DFT results

lithium actinium beryllium hydride (LiAcBe2H8) (#147) / r2SCAN / energy separation between the two highest valence bands: 0.00 eV
rubidium silver cadmium chloride (RbAgCdCl4) (#11) / r2SCAN+rVV10 / energy separation between the two highest valence bands: 0.28 eV
magnesium beryllium tin arsenide (MgBeSn2As4) (#82) / r2SCAN+rVV10 / energy separation between the two highest valence bands: 0.00 eV
Sc2Te3 (Immm) / r2SCAN+rVV10 / energy separation between the two highest valence bands: 0.06 eV
lithium thallium indium iodide (LiTlIn2I4) (#10) / r2SCAN+rVV10 / energy separation between the two highest valence bands: 1.84 eV
rubidium lithium gallium antimonide (Rb2LiGaSb2) (#72) / r2SCAN+rVV10 / energy separation between the two highest valence bands: 0.13 eV
double perovskite Cs2NaInF6 / r2SCAN / energy separation between the two highest valence bands: 0.00 eV
C12H11Br2HgN3O2 (#2) / r2SCAN+rVV10 / energy separation between the two highest valence bands: 0.02 eV